formula; case; method; remark; result
subsurface boron occupying an interstitial position in Al-terminated theta-CuAl₂(001); B in its lowest-energy position at 2.15–4.3 Å depth, 1.4 atoms nm⁻²; rev-vdW-DF2; -; "largest displacement of a host atom 0.81 Å; strain energy of the host lattice 0.90 eV"
saddle-point configuration for an inward O hop at the Si-terminated TaSi₂(101̄2) surface; O coverage 1.0 × 10¹⁴ cm⁻², lowest-energy adsorption site ↔ lowest-energy subsurface site no deeper than 2.15 Å; rev-vdW-DF2; -; "largest displacement of a host atom 0.93 Å; strain energy of the host lattice 1.72 eV"
atomic nitrogen on Ru(0001); 10.5 N/nm² adlayer (6 per cell), weakest-bound atom in its most stable position, in the presence of the other adatoms; rev-vdW-DF2; metastable, as a structure with two adatoms bonded lies lower; "largest displacement of a host atom (in the cell, from all its N atoms together) 0.12 Å; strain energy of the host lattice (in the cell, from all its N atoms together) 0.71 eV"
saddle point for O migration into the Al/Sc-terminated (111) surface of Al₃Sc; 10.3 at./nm² of adsorbed O (9 per simulation cell), path linking the weakest-bound atom's most stable surface and subsurface (to 2.15 Å depth) sites, others as surface spectators; rev-vdW-DF2; the layer reconstructs the surface, and other reconstructions may be lower; "largest displacement of a host atom (in the cell, from all its O atoms together) 1.89 Å; strain energy of the host lattice (in the cell, from all its O atoms together) 3.95 eV"
subsurface B interstitial at the Al-terminated RuAl(100) surface; B in its lowest-energy position at 2.15–4.3 Å depth, 1.4 atoms nm⁻²; rev-vdW-DF2; -; "largest displacement of a host atom 0.56 Å; strain energy of the host lattice 1.63 eV"
H(ads) on the Al-terminated (110) face of Al₃Ti; 1.4 H atoms per nm², energetically preferred site; rev-vdW-DF2; -; "largest displacement of a host atom 0.13 Å; strain energy of the host lattice 0.11 eV"
subsurface oxygen occupying an interstitial position in Cu(111); weakest-bound O at 15.8 atoms/nm² (8/cell), most stable site at 2.15–4.3 Å depth, others still adsorbed; rev-vdW-DF2; metastable, as a structure with a displaced host atom lies over 1 eV lower; "largest displacement of a host atom (in the cell, from all its O atoms together) 0.35 Å; strain energy of the host lattice (in the cell, from all its O atoms together) 1.07 eV"
interstitial fluorine beneath the stepped Mo(321) surface; least tightly bound of 3 adsorbed F per cell (5.4 per nm²), incorporated at its most favorable site up to 2.15 Å into the slab, with the others kept on the surface; rev-vdW-DF2; -; "largest displacement of a host atom (in the cell, from all its F atoms together) 0.59 Å; strain energy of the host lattice (in the cell, from all its F atoms together) 2.43 eV"
subsurface interstitial O under the Ni/Si-terminated NiSi(111) surface; axes b < a < c, the most weakly bound atom of an adsorbed layer of 10.4 O atoms/nm² (8 per cell), with the others left on the surface, most stable site up to 2.15 Å deep; rev-vdW-DF2; "the layer reconstructs the surface, and other reconstructions may be lower; metastable, as a structure with another adatom moved lies lower"; "largest displacement of a host atom (in the cell, from all its O atoms together) 1.92 Å; strain energy of the host lattice (in the cell, from all its O atoms together) 5.52 eV"
interstitial H atom beneath the C54-TiSi₂(111) surface with Si termination; axes a < b < c, 1.5 H atoms/nm², most stable site 2.15 to 4.3 Å deep; rev-vdW-DF2; the clean surface is partly reconstructed; "largest displacement of a host atom 0.18 Å; strain energy of the host lattice 0.21 eV"
atomic silicon on Ta(110); 1.6 Si atoms per nm², energetically preferred site; rev-vdW-DF2; -; "largest displacement of a host atom 0.19 Å; strain energy of the host lattice 0.26 eV"
saddle-point configuration for an inward B hop at the Rh(111) surface; B coverage 1.8 × 10¹⁴ cm⁻², lowest-energy adsorption site ↔ lowest-energy subsurface site no deeper than 2.15 Å; rev-vdW-DF2; -; "largest displacement of a host atom 1.11 Å; strain energy of the host lattice 1.94 eV"
B(ads) on the Si-terminated (111) face of CoSi₂; 2.0 B atoms per nm², energetically preferred site; rev-vdW-DF2; -; "largest displacement of a host atom 0.27 Å; strain energy of the host lattice 0.65 eV"
atomic O on the Al-terminated γ-TiAl(110) surface; indices of the four-atom cell, 1.5 O atoms/nm², most stable site; rev-vdW-DF2; -; "largest displacement of a host atom 0.13 Å; strain energy of the host lattice 0.16 eV"
interstitial H in the subsurface of Al/Rh-terminated RhAl(110); H in its lowest-energy position at 2.15–4.3 Å depth, 1.3 atoms nm⁻²; rev-vdW-DF2; -; "largest displacement of a host atom 0.12 Å; strain energy of the host lattice 0.28 eV"
atomic H on the Si-terminated tetragonal WSi2(112) surface; 1.2 H atoms/nm², most stable site; rev-vdW-DF2; -; "largest displacement of a host atom 0.23 Å; strain energy of the host lattice 0.05 eV"
saddle-point configuration for an inward O hop at the Ir(111) surface; 1.7 × 10¹⁴ O atoms/cm², between the preferred subsurface site in the top 2.15 Å and the preferred site 2.15–4.3 Å deep; rev-vdW-DF2; "magnetic, but relaxed without spin; the saddle leads to a state with a displaced host atom"; "largest displacement of a host atom 1.41 Å; strain energy of the host lattice 4.91 eV"
subsurface hydrogen occupying an interstitial position in Si-terminated tetragonal MoSi₂(112); least tightly bound of 8 adsorbed H per cell (9.7 per nm²), incorporated at its most favorable site up to 2.15 Å into the slab, with the others kept on the surface; rev-vdW-DF2; -; "largest displacement of a host atom (in the cell, from all its H atoms together) 0.59 Å; strain energy of the host lattice (in the cell, from all its H atoms together) 0.75 eV"
C(ads) on the Si-terminated (110) face of Mo₃Si; 1.5 C atoms per nm², energetically preferred site; rev-vdW-DF2; -; "largest displacement of a host atom 0.09 Å; strain energy of the host lattice 0.12 eV"